DFT results

GW (G₀W₀@r2SCAN) gives Ag2MgGeSe2Te2 (C2) (on the lattice of Ag2CdGeSe2Te2) a computed energy gap of 1.02 eV.